Crystal; Symmetry; Functional; Lowest optical-branch frequency at the BZ center (negative for an imaginary mode) [cm-1]
SnCd2SiAs4; I-4, #82; PET-OMat-S (machine-learned potential); 41.46
Al2GaPSb2; Cm, #8; PBEsol; 58.23